DFT results

m-HfO<sub>2</sub>, interstitial H neighboring Y incorporated on the Hf sublattice (H<sub>i</sub>–Y<sub>Hf</sub>), μ<sub>tot</sub>(q = -1) = 1 μB, μ<sub>tot</sub>(q = -2) = 0 μB, q = -2 in a metastable atomic configuration by HISS (remark: one charge is never the lowest (negative U); a lower electronic state was found; the pair isn't bound at some charges; such barriers missed their lab check, and real ones can be far lower) → classical electron-capture energy barrier from the crossing of the configuration-coordinate curves, initial charge -1 0.19 eV, Marcus activation energy for electron capture by the defect in charge state -1 0.18 eV